Relaxed structures from a DFT study of these cases:
- bis(ethylcyclopentadienyl)ruthenium adsorbed on a full inhibitor layer of aniline (bound by aniline → C6H6N* + ½ H2; 3.3 per nm²) on bare Ru(10-10)
- the reaction Ru(EtCp)2 → C14H17Ru* + H* (by C-H scission; Ru(EtCp)2 = bis(ethylcyclopentadienyl)ruthenium) at a full inhibitor layer of aniline (bound by aniline → C6H6N* + ½ H2; 3.3 per nm²) on bare Ru(10-10)
- the reaction [C6H5N]H* + Ru(EtCp)2 → [C6H5N]Ru(EtCp)* + EtCpH (Ru(EtCp)2 = bis(ethylcyclopentadienyl)ruthenium) at a full inhibitor layer of aniline (bound by aniline → C6H6N* + ½ H2; 3.3 per nm²) on bare Ru(10-10)
- the reaction Ru(EtCp)2 → Ru(EtCp)* + EtCp* (Ru(EtCp)2 = bis(ethylcyclopentadienyl)ruthenium) at a full inhibitor layer of aniline (bound by aniline → C6H6N* + ½ H2; 3.3 per nm²) on bare Ru(10-10)
- bis(ethylcyclopentadienyl)ruthenium adsorbed on a full inhibitor layer of aniline (bound by aniline → C6H6N* + ½ H2; 3.3 per nm²), less one molecule per cell, on bare Ru(10-10)
- the reaction Ru(EtCp)2 → C14H17Ru* + H* (by C-H scission; Ru(EtCp)2 = bis(ethylcyclopentadienyl)ruthenium) at a full inhibitor layer of aniline (bound by aniline → C6H6N* + ½ H2; 3.3 per nm²), less one molecule per cell, on bare Ru(10-10)

They can include metastable forms and reference structures, such as a clean host or a free molecule. Learned potentials proposed many of the starting structures, and made any amorphous part.

A slab (C32H36N3Ru65), relaxed in r2SCAN+rVV10 with the first 32 atoms held:
136
Lattice="10.788 0 0 -5.394 8.5036 0 0 0 32.5" pbc="T T F"
Ru 0 1.063 6
Ru 2.697 1.063 6
Ru 5.394 1.063 6
Ru 8.091 1.063 6
Ru -2.697 5.315 6
Ru 0 5.315 6
Ru 2.697 5.315 6
Ru 5.394 5.315 6
Ru -1.349 3.189 6.779
Ru 1.349 3.189 6.779
Ru 4.046 3.189 6.779
Ru 6.743 3.189 6.779
Ru -4.045 7.441 6.779
Ru -1.348 7.441 6.779
Ru 1.349 7.441 6.779
Ru 4.046 7.441 6.779
Ru 1.349 1.063 8.336
Ru 4.045 1.063 8.336
Ru 6.743 1.063 8.336
Ru 9.44 1.063 8.336
Ru -1.349 5.315 8.336
Ru 1.349 5.315 8.336
Ru 4.046 5.315 8.336
Ru 6.743 5.315 8.336
Ru 0 3.189 9.114
Ru 2.697 3.189 9.114
Ru 5.394 3.189 9.114
Ru 8.091 3.189 9.114
Ru -2.697 7.441 9.114
Ru 0 7.441 9.114
Ru 2.697 7.441 9.114
Ru 5.394 7.441 9.114
Ru 0.001 1.072 10.704
Ru 2.699 1.066 10.714
Ru 5.391 1.064 10.702
Ru 8.096 1.062 10.696
Ru -2.7 5.313 10.698
Ru 0.009 5.314 10.706
Ru 2.694 5.305 10.707
Ru 5.388 5.316 10.703
Ru 6.745 3.183 11.434
Ru 1.356 7.446 11.444
Ru -1.341 3.176 11.482
Ru 1.347 3.165 11.504
Ru 4.03 3.198 11.494
Ru -1.352 7.44 11.451
Ru 4.049 7.444 11.485
Ru -4.04 7.454 11.484
Ru 6.688 1.054 12.947
Ru 6.795 5.299 12.938
Ru 4.018 1.035 12.991
Ru 9.376 1.045 13.015
Ru -1.312 5.327 12.96
Ru 1.319 5.346 12.962
Ru 4.073 5.346 13.028
Ru 1.358 1.046 13.079
Ru 5.413 3.192 13.705
Ru 8.08 3.197 13.73
Ru -2.657 7.345 13.721
Ru 2.637 7.485 13.748
Ru -0.005 3.214 13.83
Ru 2.703 3.237 13.808
Ru 5.454 7.395 13.756
Ru -0.021 7.474 13.757
N 0.679 0.427 14.998
C 9.117 1.08 15.213
C 4.66 5.521 15.204
C -0.269 1.403 15.331
C 5.487 4.34 15.499
C 3.271 5.442 15.528
H -2.232 6.312 15.487
H 5.102 6.491 15.541
H 8.873 0.089 15.607
C 8.182 2.151 15.573
N 2.529 6.564 15.575
H 1.405 0.303 15.7
N -0.064 7.801 15.74
C 4.891 3.078 15.813
C -2.126 3.474 15.836
C 2.676 4.167 15.782
H 6.485 4.552 15.843
H 1.566 6.359 15.834
C 0.179 2.607 15.913
C 3.446 2.964 15.854
C -0.697 3.716 15.929
H 7.224 1.843 15.972
H 0.722 8.323 16.116
H 1.704 4.249 16.24
H 3.038 2.086 16.346
H 5.464 2.329 16.346
C -2.309 7.108 16.26
H 1.159 2.608 16.351
H 8.039 4.172 16.381
H -0.366 4.659 16.356
C -1.141 7.852 16.564
H 6.549 6.465 16.955
C -3.381 7.094 17.159
C 4.266 0.102 17.76
H 1.126 6.592 17.888
H 5.16 0.664 18.015
H 3.815 7.12 17.987
H 8.183 0.915 18.144
H 9.944 0.981 18.239
H 3.485 3.552 18.21
C -3.353 7.853 18.319
C 3.184 0.102 18.614
H 5.912 3.579 18.621
H 0.957 2.758 18.745
H 5.303 5.227 18.75
C 9.045 0.628 18.752
C 1.257 6.668 18.957
C 3.691 7.615 18.956
H -4.19 7.839 19.004
C 3.047 3.451 19.19
C 5.851 4.447 19.283
H 3.224 0.687 19.525
C 1.709 3.033 19.471
H 6.867 4.805 19.458
C 2.452 7.104 19.615
H 4.556 7.348 19.57
H 8.967 1.151 19.708
H -0.732 6.023 19.755
C 0.273 6.367 19.946
Ru 1.985 5.052 20.219
C 3.717 3.711 20.425
C 5.158 4.093 20.593
C 1.544 3.029 20.891
C 2.193 7.07 21.023
H 5.688 3.257 21.066
C 0.853 6.615 21.228
H 5.229 4.93 21.295
H 0.645 2.763 21.425
C 2.777 3.456 21.476
H 2.896 7.344 21.795
H 0.366 6.482 22.182
H 2.975 3.559 22.533

A slab (C32H36N3Ru65, net moment 0.8 μB), relaxed in r2SCAN+rVV10 with the first 32 atoms held:
136
Lattice="10.788 0 0 -5.394 8.5036 0 0 0 32.5" pbc="T T F"
Ru 0 1.063 6
Ru 2.697 1.063 6
Ru 5.394 1.063 6
Ru 8.091 1.063 6
Ru -2.697 5.315 6
Ru 0 5.315 6
Ru 2.697 5.315 6
Ru 5.394 5.315 6
Ru -1.349 3.189 6.779
Ru 1.349 3.189 6.779
Ru 4.046 3.189 6.779
Ru 6.743 3.189 6.779
Ru -4.045 7.441 6.779
Ru -1.348 7.441 6.779
Ru 1.349 7.441 6.779
Ru 4.046 7.441 6.779
Ru 1.349 1.063 8.336
Ru 4.045 1.063 8.336
Ru 6.743 1.063 8.336
Ru 9.44 1.063 8.336
Ru -1.349 5.315 8.336
Ru 1.349 5.315 8.336
Ru 4.046 5.315 8.336
Ru 6.743 5.315 8.336
Ru 0 3.189 9.114
Ru 2.697 3.189 9.114
Ru 5.394 3.189 9.114
Ru 8.091 3.189 9.114
Ru -2.697 7.441 9.114
Ru 0 7.441 9.114
Ru 2.697 7.441 9.114
Ru 5.394 7.441 9.114
Ru 8.093 1.041 10.697
Ru 0 1.07 10.709
Ru 2.696 1.062 10.704
Ru 5.394 1.062 10.694
Ru -2.711 5.322 10.687
Ru 0.006 5.306 10.698
Ru 2.693 5.307 10.704
Ru 5.387 5.322 10.697
Ru 6.743 3.189 11.438
Ru -1.345 7.427 11.448
Ru -1.341 3.182 11.45
Ru 1.369 3.192 11.531
Ru 4.038 3.211 11.476
Ru 1.343 7.417 11.471
Ru 4.029 7.424 11.502
Ru -4.059 7.463 11.468
Ru 9.403 1.049 12.948
Ru 4.021 1.075 12.934
Ru 6.736 1.077 12.953
Ru -1.325 5.283 12.985
Ru 6.79 5.34 12.953
Ru 4.114 5.358 13.032
Ru 1.346 1.04 13.095
Ru 1.363 5.341 13.067
Ru 8.081 3.206 13.644
Ru 5.438 3.169 13.72
Ru -2.616 7.372 13.677
Ru -0.109 7.466 13.731
Ru 2.733 3.149 13.82
Ru -0.051 3.215 13.762
Ru 5.415 7.461 13.786
Ru 2.671 7.48 13.911
H 1.201 8.466 14.458
H -1.172 2.231 14.888
N 2.005 5.832 15.003
N 0.916 0.429 15.106
C 4.381 5.253 15.211
C 2.976 4.874 15.343
N -1.464 7.812 15.437
H -3.713 8.411 15.532
H 4.154 0.292 15.551
C 5.362 4.213 15.566
H 4.602 6.252 15.622
H 8.215 0.948 15.699
H 1.265 5.9 15.697
C -0.413 2.355 15.806
C 4.936 2.871 15.833
C 2.577 3.648 15.932
H -2.835 5.635 15.923
C 2.945 8.387 15.879
C 3.514 2.596 15.95
H 6.315 4.549 15.953
C 0.406 1.25 16.107
H 3.981 8.228 16.177
H 5.634 2.177 16.296
H 1.587 3.537 16.345
H 3.183 1.665 16.397
H -1.562 3.973 16.599
C -1.745 7.285 16.705
H 1.008 7.82 16.71
C -0.902 3.154 16.847
C -2.528 6.134 16.84
C 2.035 7.998 17.043
C 0.759 1.016 17.444
H 1.408 0.176 17.682
H 7.377 0.365 17.712
H 4.643 0.357 17.797
C 2.501 6.815 17.843
C -1.353 7.961 17.875
H 0.635 5.613 18.141
C -2.913 5.675 18.092
H 4.694 7.209 18.095
C -0.54 2.92 18.164
H 7.259 4.784 18.166
C 1.701 5.718 18.3
C 3.845 6.564 18.274
C 0.292 1.838 18.458
H -0.906 3.57 18.951
C 2.544 4.796 18.996
C 3.873 5.32 18.976
C -1.742 7.497 19.123
C -2.524 6.352 19.244
H 2.233 3.86 19.435
H 4.746 4.857 19.412
H 0.578 1.628 19.482
Ru 2.563 6.711 20.031
H -1.437 8.041 20.01
H -2.835 5.999 20.22
H 6.245 0.53 20.4
H 5.792 7.641 20.565
H 8.882 0.862 20.795
C 1.495 8.364 20.952
C 8.291 0.037 21.165
H 0.11 6.722 21.599
C 1.104 7.143 21.585
C -4.943 7.941 21.614
H 0.323 0.521 21.663
C 3.386 7.429 21.926
H -3.943 7.714 21.988
C 2.268 6.571 22.183
C 4.779 7.227 22.436
H 4.987 6.154 22.467
H 2.307 5.644 22.737
H 4.829 7.577 23.474

A slab (C32H36N3Ru65, net moment 0.8 μB), relaxed in r2SCAN+rVV10 with the first 32 atoms held:
136
Lattice="10.788 0 0 -5.394 8.5036 0 0 0 32.5" pbc="T T F"
Ru 0 1.063 6
Ru 2.697 1.063 6
Ru 5.394 1.063 6
Ru 8.091 1.063 6
Ru -2.697 5.315 6
Ru 0 5.315 6
Ru 2.697 5.315 6
Ru 5.394 5.315 6
Ru -1.349 3.189 6.779
Ru 1.349 3.189 6.779
Ru 4.046 3.189 6.779
Ru 6.743 3.189 6.779
Ru -4.045 7.441 6.779
Ru -1.348 7.441 6.779
Ru 1.349 7.441 6.779
Ru 4.046 7.441 6.779
Ru 1.349 1.063 8.336
Ru 4.045 1.063 8.336
Ru 6.743 1.063 8.336
Ru 9.44 1.063 8.336
Ru -1.349 5.315 8.336
Ru 1.349 5.315 8.336
Ru 4.046 5.315 8.336
Ru 6.743 5.315 8.336
Ru 0 3.189 9.114
Ru 2.697 3.189 9.114
Ru 5.394 3.189 9.114
Ru 8.091 3.189 9.114
Ru -2.697 7.441 9.114
Ru 0 7.441 9.114
Ru 2.697 7.441 9.114
Ru 5.394 7.441 9.114
Ru 8.093 1.041 10.698
Ru 0 1.071 10.71
Ru 2.695 1.062 10.704
Ru 5.394 1.061 10.694
Ru -2.711 5.322 10.687
Ru 0.006 5.306 10.698
Ru 2.693 5.307 10.703
Ru 5.387 5.322 10.696
Ru 6.744 3.189 11.439
Ru -1.345 7.427 11.449
Ru -1.342 3.182 11.451
Ru 1.37 3.192 11.531
Ru 4.038 3.21 11.475
Ru 1.342 7.417 11.471
Ru 4.029 7.424 11.502
Ru -4.059 7.464 11.468
Ru 9.403 1.05 12.949
Ru 4.019 1.075 12.934
Ru 6.737 1.075 12.955
Ru -1.325 5.284 12.985
Ru 6.79 5.341 12.952
Ru 4.114 5.355 13.023
Ru 1.346 1.041 13.097
Ru 1.363 5.342 13.068
Ru 8.081 3.208 13.644
Ru 5.437 3.165 13.719
Ru -2.617 7.372 13.679
Ru -0.108 7.467 13.732
Ru -0.051 3.219 13.762
Ru 2.731 3.151 13.824
Ru 5.415 7.462 13.786
Ru 2.673 7.48 13.917
H 1.207 8.464 14.465
H -1.183 2.24 14.876
N 2.005 5.83 15.005
N 0.909 0.437 15.106
C 4.379 5.239 15.191
C 2.973 4.87 15.342
N -1.467 7.823 15.434
H 4.152 0.303 15.537
H -3.724 8.419 15.537
C 5.36 4.205 15.563
H 4.608 6.247 15.58
H 8.233 0.929 15.724
H 1.265 5.898 15.7
C -0.417 2.37 15.797
C 4.93 2.865 15.834
C 2.574 3.651 15.942
C 2.964 8.366 15.896
C 3.507 2.595 15.955
H 6.311 4.544 15.951
H -2.854 5.66 15.952
C 0.389 1.256 16.106
H 4.002 8.207 16.184
H 5.627 2.171 16.297
H 3.175 1.666 16.403
H 1.585 3.545 16.362
H -1.56 3.998 16.584
C -1.751 7.314 16.708
H 1.031 7.804 16.726
C -0.913 3.169 16.836
C -2.543 6.17 16.861
C 2.062 7.966 17.059
C 0.716 1.008 17.447
H 1.349 0.158 17.691
H 7.407 0.322 17.742
H 4.651 0.394 17.775
C 2.506 6.758 17.84
H 4.753 6.851 17.804
C -1.355 8.006 17.867
C -2.934 5.737 18.12
C 3.852 6.334 18.102
C -0.577 2.921 18.156
H 7.23 4.852 18.208
H 0.555 5.834 18.432
C 1.636 5.791 18.445
C 0.237 1.826 18.458
C 3.806 5.107 18.838
H -0.948 3.57 18.942
C 2.434 4.776 19.058
C -1.749 7.566 19.122
H 4.658 4.528 19.161
C -2.543 6.431 19.262
H 0.497 1.606 19.487
H 2.064 3.905 19.578
Ru 2.877 6.698 19.998
H -1.439 8.121 20
H 8.42 1.08 20.212
H -2.855 6.095 20.243
C 8.368 0.194 20.829
H 5.131 8.15 21.093
H 0.773 8.382 21.099
H 5.713 5.262 21.167
C 4.092 7.937 21.299
C 1.784 8.059 21.295
C 2.17 6.907 22.049
C 3.6 6.824 22.058
C 5.793 5.561 22.214
H 6.406 6.463 22.258
H 1.5 6.207 22.528
H 6.317 4.777 22.763
H 3.846 4.87 22.836
C 4.409 5.807 22.802
H 4.514 6.138 23.843

A slab (C18H18N3Ru64, net moment 0.2 μB), relaxed in r2SCAN+rVV10 with the first 32 atoms held:
103
Lattice="10.788 0 0 -5.394 8.5036 0 0 0 27.5" pbc="T T F"
Ru 0 1.063 6
Ru 2.697 1.063 6
Ru 5.394 1.063 6
Ru 8.091 1.063 6
Ru -2.697 5.315 6
Ru 0 5.315 6
Ru 2.697 5.315 6
Ru 5.394 5.315 6
Ru -1.349 3.189 6.779
Ru 1.349 3.189 6.779
Ru 4.046 3.189 6.779
Ru 6.743 3.189 6.779
Ru -4.045 7.441 6.779
Ru -1.348 7.441 6.779
Ru 1.349 7.441 6.779
Ru 4.046 7.441 6.779
Ru 1.349 1.063 8.336
Ru 4.045 1.063 8.336
Ru 6.743 1.063 8.336
Ru 9.44 1.063 8.336
Ru -1.349 5.315 8.336
Ru 1.349 5.315 8.336
Ru 4.046 5.315 8.336
Ru 6.743 5.315 8.336
Ru 0 3.189 9.114
Ru 2.697 3.189 9.114
Ru 5.394 3.189 9.114
Ru 8.091 3.189 9.114
Ru -2.697 7.441 9.114
Ru 0 7.441 9.114
Ru 2.697 7.441 9.114
Ru 5.394 7.441 9.114
Ru -0.002 1.072 10.705
Ru 2.696 1.066 10.704
Ru 5.393 1.066 10.701
Ru 8.097 1.065 10.699
Ru -2.702 5.312 10.694
Ru 0.011 5.305 10.709
Ru 2.692 5.306 10.707
Ru 5.387 5.314 10.706
Ru 6.744 3.189 11.443
Ru 1.363 7.444 11.442
Ru -1.344 3.172 11.488
Ru 1.35 3.166 11.51
Ru 4.027 3.213 11.494
Ru -1.346 7.44 11.453
Ru 4.047 7.442 11.487
Ru -4.048 7.453 11.463
Ru 4.019 1.084 12.947
Ru 6.817 5.314 12.947
Ru 9.381 1.032 13.015
Ru 6.677 1.053 12.96
Ru -1.321 5.303 12.981
Ru 1.314 5.342 12.975
Ru 4.068 5.352 13.037
Ru 1.364 1.039 13.072
Ru 5.413 3.208 13.719
Ru 8.079 3.172 13.729
Ru -2.602 7.369 13.703
Ru -0.055 7.465 13.693
Ru -0.006 3.197 13.83
Ru 2.704 3.239 13.83
Ru 5.465 7.382 13.762
Ru 2.61 7.487 13.77
N 0.72 0.412 15.007
C 9.147 1.029 15.202
C 4.64 5.554 15.208
C -0.244 1.376 15.337
N -1.366 7.892 15.363
H 4.197 0.387 15.479
C 5.483 4.382 15.502
C 3.249 5.462 15.547
H 8.914 0.036 15.599
C 8.187 2.078 15.558
H 5.083 6.519 15.563
N 2.492 6.574 15.61
H 1.471 0.326 15.687
C 4.913 3.117 15.846
C -2.15 3.405 15.835
C 2.677 4.177 15.808
H 6.483 4.614 15.824
H 7.232 1.739 15.938
C 0.173 2.591 15.917
C 3.468 2.989 15.9
C -0.729 3.678 15.932
H 1.546 6.348 15.911
H 1.701 4.244 16.258
H 3.062 2.126 16.424
H 5.506 2.399 16.402
H 1.147 2.618 16.368
H 7.996 4.084 16.373
H -0.422 4.626 16.365
H -3.253 6.404 16.435
C -1.315 7.27 16.631
C -2.391 6.51 17.089
H 0.631 8.043 17.116
C -0.204 7.443 17.467
C -2.35 5.909 18.341
H -3.193 5.317 18.679
C -0.165 6.837 18.715
C -1.235 6.062 19.157
H 0.706 6.97 19.345
H -1.199 5.588 20.13

A slab (C32H36N3Ru65), relaxed in r2SCAN+rVV10 with the first 32 atoms held:
136
Lattice="10.788 0 0 -5.394 8.5036 0 0 0 32.5" pbc="T T F"
Ru 0 1.063 6
Ru 2.697 1.063 6
Ru 5.394 1.063 6
Ru 8.091 1.063 6
Ru -2.697 5.315 6
Ru 0 5.315 6
Ru 2.697 5.315 6
Ru 5.394 5.315 6
Ru -1.349 3.189 6.779
Ru 1.349 3.189 6.779
Ru 4.046 3.189 6.779
Ru 6.743 3.189 6.779
Ru -4.045 7.441 6.779
Ru -1.348 7.441 6.779
Ru 1.349 7.441 6.779
Ru 4.046 7.441 6.779
Ru 1.349 1.063 8.336
Ru 4.045 1.063 8.336
Ru 6.743 1.063 8.336
Ru 9.44 1.063 8.336
Ru -1.349 5.315 8.336
Ru 1.349 5.315 8.336
Ru 4.046 5.315 8.336
Ru 6.743 5.315 8.336
Ru 0 3.189 9.114
Ru 2.697 3.189 9.114
Ru 5.394 3.189 9.114
Ru 8.091 3.189 9.114
Ru -2.697 7.441 9.114
Ru 0 7.441 9.114
Ru 2.697 7.441 9.114
Ru 5.394 7.441 9.114
Ru -0.007 1.07 10.7
Ru 2.696 1.069 10.696
Ru 5.391 1.067 10.704
Ru 8.091 1.054 10.696
Ru -2.702 5.309 10.693
Ru 0.008 5.305 10.706
Ru 2.69 5.316 10.709
Ru 5.391 5.316 10.702
Ru 6.746 3.185 11.443
Ru 1.349 7.444 11.447
Ru -1.351 3.17 11.485
Ru 1.343 3.178 11.497
Ru 4.029 3.218 11.488
Ru -1.342 7.44 11.451
Ru 4.04 7.442 11.498
Ru -4.047 7.456 11.459
Ru 4.026 1.074 12.931
Ru 6.807 5.315 12.932
Ru 6.697 1.032 12.971
Ru 9.374 1.025 13.014
Ru -1.326 5.314 12.972
Ru 1.317 5.363 12.985
Ru 1.362 1.05 13.052
Ru 4.08 5.365 13.062
Ru 5.414 3.169 13.705
Ru 8.076 3.177 13.728
Ru -2.613 7.373 13.681
Ru -0.067 7.453 13.738
Ru -0.01 3.197 13.811
Ru 2.701 3.246 13.778
Ru 5.498 7.406 13.777
Ru 2.613 7.462 13.88
N 0.751 0.46 14.999
C 9.193 1.077 15.192
C 4.8 5.488 15.181
C -0.202 1.437 15.331
H 3.995 0.624 15.35
N -1.577 8.124 15.366
C 5.538 4.268 15.508
C 3.397 5.526 15.467
H 5.329 6.417 15.523
H 8.994 0.09 15.604
C 8.212 2.093 15.56
H 1.492 0.364 15.691
C 2.688 4.289 15.667
N 2.791 6.717 15.699
C 3.396 3.057 15.841
C 4.847 3.06 15.826
C -2.141 3.418 15.837
C 0.203 2.655 15.914
C -0.725 3.719 15.897
H 6.531 4.426 15.883
H 7.268 1.74 15.952
H -2.561 5.83 16.003
H 1.705 4.442 16.082
H -0.433 4.69 16.276
H 2.899 2.252 16.367
H 5.37 2.286 16.38
H 1.17 2.73 16.373
H 8.007 4.054 16.425
H 6.006 0.026 16.578
C -2.04 7.776 16.639
C -2.533 6.489 16.864
H 0.37 6.009 17.333
H 5.343 7.976 17.334
C 0.939 8.102 17.516
H 3.79 1.165 17.594
H 4.98 5.323 17.643
C 3.366 0.177 17.716
Ru 2.834 7.183 17.668
C -2.912 6.084 18.131
C 0.4 6.802 18.083
C 4.889 7.508 18.204
H 7.539 5.067 18.297
C 4.812 6.076 18.398
C 7.096 0.262 18.518
H 7.436 1.288 18.49
H 2.296 4.008 18.497
H -0.599 6.872 18.524
H 0.537 3.915 18.613
H 4.344 3.252 18.739
H 6.087 3.419 18.88
C -2.441 8.278 18.978
C 1.444 6.559 19.143
C 1.456 4.026 19.195
C -2.853 6.971 19.204
C 5.165 3.308 19.456
C 5.005 8.078 19.528
C 1.965 7.82 19.557
H -0.354 0.637 19.733
H 2.993 0.482 19.799
C 4.896 5.817 19.779
H 1.537 3.16 19.855
H 5.217 2.355 19.987
C 1.452 5.328 19.988
H -3.155 6.655 20.192
C 4.975 4.47 20.424
H 2.552 7.99 20.445
C 4.993 7.061 20.462
H 0.555 5.358 20.624
H 2.309 5.37 20.663
H 4.073 4.29 21.024
H 5.794 4.483 21.153
H 5.013 7.181 21.538

A slab (C25H26N3Ru65, net moment 0.2 μB), relaxed in r2SCAN+rVV10 with the first 32 atoms held:
119
Lattice="10.788 0 0 -5.394 8.5036 0 0 0 32.5" pbc="T T F"
Ru 0 1.063 6
Ru 2.697 1.063 6
Ru 5.394 1.063 6
Ru 8.091 1.063 6
Ru -2.697 5.315 6
Ru 0 5.315 6
Ru 2.697 5.315 6
Ru 5.394 5.315 6
Ru -1.349 3.189 6.779
Ru 1.349 3.189 6.779
Ru 4.046 3.189 6.779
Ru 6.743 3.189 6.779
Ru -4.045 7.441 6.779
Ru -1.348 7.441 6.779
Ru 1.349 7.441 6.779
Ru 4.046 7.441 6.779
Ru 1.349 1.063 8.336
Ru 4.045 1.063 8.336
Ru 6.743 1.063 8.336
Ru 9.44 1.063 8.336
Ru -1.349 5.315 8.336
Ru 1.349 5.315 8.336
Ru 4.046 5.315 8.336
Ru 6.743 5.315 8.336
Ru 0 3.189 9.114
Ru 2.697 3.189 9.114
Ru 5.394 3.189 9.114
Ru 8.091 3.189 9.114
Ru -2.697 7.441 9.114
Ru 0 7.441 9.114
Ru 2.697 7.441 9.114
Ru 5.394 7.441 9.114
Ru 5.395 1.046 10.7
Ru 0.011 1.087 10.691
Ru 2.689 1.068 10.711
Ru 8.087 1.059 10.7
Ru -2.701 5.309 10.694
Ru -0.001 5.317 10.684
Ru 2.685 5.305 10.713
Ru 5.393 5.312 10.688
Ru 6.738 3.184 11.44
Ru -1.349 7.435 11.411
Ru -1.329 3.193 11.48
Ru 1.34 3.199 11.542
Ru 4.035 3.197 11.474
Ru 1.332 7.426 11.469
Ru 4.061 7.44 11.456
Ru -4.055 7.452 11.451
Ru 4.044 1.051 12.942
Ru 6.816 5.309 12.935
Ru 6.652 1.058 12.966
Ru 9.412 1.055 12.957
Ru -1.286 5.345 12.983
Ru 4.097 5.335 12.99
Ru 1.34 1.022 13.066
Ru 1.327 5.372 13.119
Ru 5.414 3.194 13.711
Ru 8.08 3.176 13.694
Ru -2.623 7.356 13.682
Ru 5.471 7.354 13.733
Ru 2.634 7.531 13.718
Ru 2.719 3.151 13.809
Ru -0.019 3.197 13.864
Ru -0.064 7.548 14.078
N 2.121 6.04 14.92
N 0.688 0.358 15.005
C 9.118 0.942 15.08
C 4.527 5.464 15.145
C 3.124 5.142 15.22
C -0.295 1.297 15.316
C 8.12 1.952 15.426
H 3.827 0.481 15.523
C 5.434 4.36 15.493
N -1.724 7.982 15.48
H 3.471 8.43 15.453
H 4.793 6.462 15.56
H 1.407 0.273 15.718
H 7.156 1.552 15.701
C 4.954 3.053 15.837
C 8.517 3.257 15.833
C 2.661 3.937 15.792
H 6.417 4.661 15.795
C 0.071 2.507 15.936
C 3.522 2.834 15.919
H -2.707 5.64 15.919
C -0.859 3.574 15.959
H 1.69 4.026 16.241
Ru 1.28 7.228 16.231
H 3.137 1.968 16.432
H 5.603 2.359 16.363
H 1.026 2.529 16.43
H 7.824 3.831 16.428
H -0.569 4.526 16.393
C -2.307 7.562 16.685
C -2.859 6.284 16.778
H 3.902 7.752 17.488
H 7.41 1.168 17.739
C 2.859 7.594 17.728
C 7.243 0.108 17.843
H 3.357 0.903 17.786
C -2.491 8.425 17.782
H 6.78 4.893 17.938
C -3.584 5.891 17.893
H 2.74 5.389 18.031
C 2.254 6.355 18.053
C 0.642 7.981 18.245
C 0.876 6.571 18.346
H -1.063 5.701 18.487
H -0.285 8.472 18.479
H 0.263 4.553 18.587
C -0.063 5.551 18.895
C -3.224 8.032 18.895
C -3.785 6.764 18.959
H 2.044 0.224 19.716
H 6.426 6.457 19.822
C -0.126 5.624 20.424
H -0.485 6.603 20.747
H -0.807 4.867 20.818
H 0.859 5.465 20.867

A slab (C26H30N2Ru65, net moment 0.1 μB), relaxed in r2SCAN+rVV10 with the first 32 atoms held:
123
Lattice="10.788 0 0 -5.394 8.5036 0 0 0 27.5" pbc="T T F"
Ru 0 1.063 6
Ru 2.697 1.063 6
Ru 5.394 1.063 6
Ru 8.091 1.063 6
Ru -2.697 5.315 6
Ru 0 5.315 6
Ru 2.697 5.315 6
Ru 5.394 5.315 6
Ru -1.349 3.189 6.779
Ru 1.349 3.189 6.779
Ru 4.046 3.189 6.779
Ru 6.743 3.189 6.779
Ru -4.045 7.441 6.779
Ru -1.348 7.441 6.779
Ru 1.349 7.441 6.779
Ru 4.046 7.441 6.779
Ru 1.349 1.063 8.336
Ru 4.045 1.063 8.336
Ru 6.743 1.063 8.336
Ru 9.44 1.063 8.336
Ru -1.349 5.315 8.336
Ru 1.349 5.315 8.336
Ru 4.046 5.315 8.336
Ru 6.743 5.315 8.336
Ru 0 3.189 9.114
Ru 2.697 3.189 9.114
Ru 5.394 3.189 9.114
Ru 8.091 3.189 9.114
Ru -2.697 7.441 9.114
Ru 0 7.441 9.114
Ru 2.697 7.441 9.114
Ru 5.394 7.441 9.114
Ru 0 1.072 10.704
Ru 2.697 1.075 10.711
Ru 5.391 1.078 10.703
Ru 8.098 1.064 10.696
Ru -2.701 5.305 10.696
Ru 0.011 5.302 10.71
Ru 2.695 5.306 10.703
Ru 5.386 5.315 10.703
Ru 6.744 3.185 11.44
Ru -1.35 7.444 11.444
Ru -1.345 3.168 11.483
Ru 1.352 3.164 11.502
Ru 4.029 3.208 11.5
Ru 1.349 7.447 11.453
Ru 4.046 7.444 11.475
Ru -4.042 7.453 11.471
Ru 6.806 5.296 12.948
Ru 9.38 1.033 13.022
Ru 4.019 1.061 12.992
Ru 6.678 1.063 12.968
Ru -1.319 5.305 12.973
Ru 1.324 5.329 12.97
Ru 4.066 5.359 13.035
Ru 1.366 1.049 13.074
Ru -2.637 7.361 13.645
Ru -0.028 7.463 13.644
Ru 5.416 3.225 13.728
Ru 8.083 3.175 13.734
Ru -0.006 3.201 13.82
Ru 2.708 3.248 13.827
Ru 5.483 7.388 13.76
Ru 2.592 7.494 13.759
N 0.727 0.415 15.017
C 9.152 1.048 15.22
C 4.631 5.595 15.198
C -0.238 1.382 15.344
C 5.489 4.436 15.497
C 3.242 5.493 15.544
H 8.907 0.056 15.608
C 8.2 2.107 15.576
N 2.482 6.605 15.617
H 5.063 6.566 15.55
H 1.473 0.348 15.709
H 4.697 0.352 15.849
C -2.13 3.438 15.829
C 2.685 4.202 15.799
H 6.487 4.691 15.816
C 0.191 2.605 15.896
C 3.489 3.023 15.892
C 4.932 3.168 15.852
C -0.703 3.703 15.897
H 1.538 6.385 15.931
H 7.244 1.774 15.96
H -2.673 6.993 16.029
H 1.703 4.258 16.238
H 1.183 2.641 16.302
H -0.38 4.658 16.297
H 3.1 2.138 16.388
H 5.525 2.459 16.418
H 8.017 4.133 16.357
C -0.774 8.08 16.604
C -1.828 7.115 16.709
H 6.164 6.819 17.653
C 0.138 7.842 17.678
C -1.556 6.283 17.839
H 5.023 8.161 17.787
H 1.047 8.396 17.87
H 1.171 1.48 18.057
H -2.152 5.448 18.179
H 4.556 6.559 18.347
C 5.391 7.261 18.287
C -0.337 6.732 18.449
H 2.103 5.422 18.509
Ru -1.826 8.311 18.531
H 0.816 4.218 18.626
H 3.464 2.74 18.717
C 1.87 1.169 18.818
C 3.076 1.845 19.178
C 1.336 5.011 19.171
C 0.356 6.1 19.611
C 1.712 0.025 19.664
C 5.954 7.572 19.67
H 1.832 4.554 20.029
H 6.275 6.646 20.155
H 0.889 6.872 20.175
C 3.67 1.129 20.261
H -0.39 5.674 20.288
H 5.157 7.988 20.3
C 2.831 0.011 20.559
H 4.589 1.388 20.764
H -2.389 7.777 21.329
